Compound, Space group, System, Method, Remark, Result
4H-SiC, P63mc, "interstitial Cu, in its lowest form at each charge", r2SCAN, not checked against measurements, "lowest diagonal component of the elastic dipole tensor in its principal axes, for charge state +1 and a Fermi level at the valence band edge (positive if it swells the crystal) 11.5 eV; median eigenvalue of P_ij for q = +1 and E_F = E_v (positive = lattice expansion) 16.1 eV; largest principal value of the elastic dipole tensor in charge state +1 with the Fermi level at the VBM (positive for lattice expansion) 16.1 eV"
β-Si3N4, #176, "iridium interstitial, minimum-energy configuration at every charge state", r2SCAN, the supercell may bias an open shell's anisotropy; not checked against measurements, "algebraically smallest eigenvalue of P_ij, the elastic dipole tensor, in the 0 charge state (positive if the crystal expands) 5.2 eV; middle principal value of the elastic dipole tensor P_ij at q = 0 (positive = expands the crystal) 7.1 eV; P_1 in the 0 charge state (elastic dipole principal values ordered P_1 ≥ P_2 ≥ P_3, positive for dilatation of the crystal) 11.1 eV"
2H-AlN, -, "aluminum monovacancy next to silicon replacing aluminum, minimum-energy configuration at every charge state", r2SCAN, not checked against measurements, "algebraically smallest eigenvalue of P_ij, the elastic dipole tensor, in the 0 charge state (positive if the crystal expands) -2.3 eV; middle principal value of the elastic dipole tensor P_ij at q = 0 (positive = expands the crystal) -1.7 eV; P_1 in the 0 charge state (elastic dipole principal values ordered P_1 ≥ P_2 ≥ P_3, positive for dilatation of the crystal) 3.2 eV"
ordered Hf0.5Zr0.5O2, #7, "oxygen monovacancy, chemically ordered alloy, most stable configuration at every charge state", r2SCAN, not checked against measurements, "algebraically smallest eigenvalue of P_ij, the elastic dipole tensor, in the 0 charge state (positive if the crystal expands) -4.5 eV; middle principal value of the elastic dipole tensor P_ij at q = 0 (positive = expands the crystal) -2.7 eV; P_1 in the 0 charge state (elastic dipole principal values ordered P_1 ≥ P_2 ≥ P_3, positive for dilatation of the crystal) -0.7 eV"